Simulation summary

SevenNet-l3i5 (machine-learned potential) run on SmOBr [No. 166] finished: c44 = 1.54 GPa, Poisson's ratio (Voigt–Reuss–Hill average) = 0.306
r2SCAN+D3(BJ) run on LiNCO [R-3] (remark: doubtful) finished: average electron effective mass = 3.41 m_0
SevenNet-0 (machine-learned potential) run on PbCu₃O₄ (lead copper oxide) [No. 7] (remark: doubtful: it relaxed to a cell whose proportions differ from the given one's by over 8%) finished: incompressibility = 91 GPa
r2SCAN run on Mn-Co-Al compound MnCo₂Al [No. 123] finished: density of states within about 0.4 eV of the Fermi energy = 0.651 states/eV per atom, electron spin polarization in an energy window around EF = 36.02 %, largest single-site spin moment (m_max) = 3.114 Bohr magnetons